Calculated properties

near-interface oxygen vacancy in a-Al2O3/a-InGaZnO4, 4.2 Å into the amorphous Al2O3 from interface 2, at a site bonded to 3 Al by TASK (remark: one site in one model; shallow levels aren't counted; a lower structure may be missing) -> thermodynamically stable charge state for all Fermi levels in the gap of amorphous InGaZnO4 2 e
gas-phase dissociative ionization e⁻ + SiF(NHMe) → SiF⁺ + NHMe + 2 e⁻ by B2GP-PLYP-D3(BJ)//ωB97X-D3(BJ) (remark: not checked against measurements) -> thermodynamic threshold energy at 0 K 11.71 eV